DFT results

glassy As2Se3, one triplet O2 molecule, bottleneck of one cell, d(center–nearest atom) = 1.57 Å in the unperturbed host, guest–host d_min = 2.91 Å for O···As
functional: PBE0-D3(BJ) on r2SCAN+rVV10 geometries
remark: not checked against measurements; a learned potential made the glass; the search can miss sites where the gas takes an electron or reacts; one of the path's saddles is unconfirmed, so the barrier may be too low
activation energy for permeation, from the gas phase to the top of the easiest path through the glass: 0.70 eV
migration barrier from the lowest-energy site to the highest saddle point on the most favorable path through the glass: 0.86 eV

glassy GeSe2, one triplet O2 molecule
functional: PBE0-D3(BJ) on r2SCAN+rVV10 geometries
remark: not checked against measurements; a learned potential made the glass; the search can miss sites where the gas takes an electron or reacts; in some cells the top is approximate, as no saddle converged
median Ea for permeation (highest transition state on the easiest route through the glass vs. the free gas, n = 5 cells): 0.52 eV
median diffusion barrier over 5 cells (highest point on the lowest-barrier path through the glass, relative to the lowest-energy site): 0.70 eV

SiO2 in a low-density amorphous state, one NO molecule, bottleneck of one cell, d(center–nearest atom) = 2.93 Å in the unperturbed host, guest–host d_min = 2.95 Å for N···O
functional: rev-vdW-DF2 on r2SCAN+rVV10 geometries
remark: not checked against measurements; the glass is a bond-switching model; the search can miss sites where the gas takes an electron or reacts; what the saddle joins is unconfirmed; the top is approximate, as no saddle converged
activation energy for permeation, from the gas phase to the top of the easiest path through the glass: -0.14 eV
migration barrier from the lowest-energy site to the highest saddle point on the most favorable path through the glass: 0.13 eV

glassy TiSi2O6, one N2 molecule, at one cell's bottleneck, in a ring of 3 Ti, 3 Si and 6 O atoms, centred 2.08 Å from the nearest atom of the undisturbed glass, closest contact N to O 2.59 Å
functional: r2SCAN+rVV10
remark: not checked against measurements; a learned potential made the glass
activation energy for permeation, from the gas phase to the top of the easiest path through the glass: 1.13 eV
migration barrier from the lowest-energy site to the highest saddle point on the most favorable path through the glass: 1.43 eV
ZPE correction to the activation energy of permeation: 0.06 eV